Calculations on the (100) surface of GaSb in I-4m2 (5.4 Å film) with DFT-LDA (remark: doubtful) yield a near-Fermi-level density of states (DOS, window half-width ≈ 0.2 eV) of 0.354 states/eV per atom.